Ag2 Au1 S2(101) surface (space group I4/mmm) (film thickness 7.2 Å) was studied in r2SCAN+SOC (remark: doubtful: it includes the strain energy of another functional's geometry), where its surface energy equals 0.43 J/m2. The (110) surface of LaRhP (space group I41md) (4.3 Å film) was studied in PBEsol, where its surface energy equals 1.23 J/m2.